Computed values

At the r2SCAN level, rhombohedral Sc(H2PO4)3 (scandium dihydrogen phosphate) (R3c, no. 161) shows a static k value of 5.2. At the r2SCAN level, hexagonal Rb2GeSi3O9 (P63/m, no. 176) shows a static k value of 6.7. According to r2SCAN, Ba3AlO4F (Pnma) has a static k value of 15.7. At the r2SCAN and r2SCAN+rVV10 level, RbPrTe4 (P4/nbm) shows a static k value of 11.2.